compound	space group	system	functional	result
tetragonal RbZn4As3	P4/mmm	at 300 kelvin	r²SCAN	cubic forces at classical thermal displacements percent of harmonic 27; four phonon percent of heat carrying phonons scattering 17; tunnelling percent of conductivity 11
orthorhombic Sr2CoInO5	Cmc21	-	r2SCAN+U	rms displacement along one axis at 298 K (Sr) 0.085 Å; rms displacement along one axis at 298 K (Co) 0.093 Å; rms displacement along one axis at 298 K (In) 0.074 Å; rms displacement along one axis at 298 K (O) 0.088 Å